First-principles data

[RPBE//r2SCAN+rVV10] amorphous SiO2 with 4.1 OH per nm², reaction O-H* + SiMe2(NMe2)2 → O-SiMe2(NMe2)* + HNMe2 (first ligand exchange), 1.45 nm² cell (remark: r2SCAN+rVV10 missed its lab check on barriers; a higher saddle may lie on the way; one patch of a glass that a learned potential made; the saddle covers only a later part of the step): activation energy relative to the initial point of the path = 0.85 eV, saddle-point energy relative to the separated reactants = 1.13 eV
[r2SCAN+rVV10] GaN(0001)-(2×2):H with N adatoms, reaction H* + H* → H2(g) (recombinative desorption) at an adatom and the nearest rest atom (N-H and Ga-H), 1.05 nm² cell (remark: this method missed its lab check on barriers): ΔE‡ = 3.11 eV, E_b,rev referenced to the adsorbed products = 0.24 eV
[rev-vdW-DF2//r2SCAN+rVV10] (2×1) Si(100) with one fluorine atom chemisorbed on each atom of the surface dimers, etch step (*Si)2SiF2 + HCl(g) → (*Si)SiClF2 + *SiH (HCl breaking the Si-Si back bond; once the site has reacted with 1 F2), 1.18 nm² cell (remark: r2SCAN+rVV10 missed its lab check on barriers): energy barrier from the adsorbed reactants to the transition state = 1.59 eV, relative TS energy (separated reactants = 0) = 1.41 eV, reverse activation barrier = 2.10 eV, largest energy rise from any state to a later one on the reaction profile (overall barrier) = 1.59 eV
[rev-vdW-DF2//r2SCAN+rVV10] H-passivated Si(001)-2×1, except at the reaction site, with a single subsurface C atom just below that site, reaction Cl* + H* → HCl(g) (recombinative desorption) at the two atoms of one dimer (Si-Cl and Si-H), 2.36 nm² cell (remark: r2SCAN+rVV10 missed its lab check on barriers; no saddle was found): ΔE‡ = 2.90 eV